ordered Zr0.5Ti0.5Si0.5Ge0.5 in Pmm2, No. 25 by DFT-r2SCAN => ΔHf -0.5 eV atom⁻¹
Mg2CdPAs in P3m1, No. 156, +2.4% equibiaxial strain in (0001), other strain components zero by DFT-PBE => strain energy per atom 10.11 meV atom⁻¹, mean in-plane stress (negative in compression) 3.148 GPa